compound & space group & functional & result \\
\hline
tetragonal Au$_8$Sb & No. 139 & r²SCAN & density of states at the Fermi energy 0.30 per eV per atom \\
rhombohedral AuV$_2$C & No. 166 & r²SCAN & avg. Bader vol. (V) 9.1 Å³; avg. Bader vol. (Au) 20.8 Å³; avg. Bader vol. (C) 10.6 Å³ \\
SrLaIn6 & Pmm2 & r²SCAN & La NQCC (absolute value) 8.66 MHz; La NQR frequency ν$_{NQR}$ (highest line) 1.86 MHz \\
tetragonal Cu$_2$Pd$_5$Hf & No. 139 & r²SCAN & Fermi-level DOS projected onto Hf 5d orbitals (per eV per Hf atom) 0.24; Fermi-level DOS projected onto Pd 4d orbitals (per eV per Pd atom) 0.067; Fermi-level DOS projected onto Cu 3d orbitals (per eV per Cu atom) 0.070 \\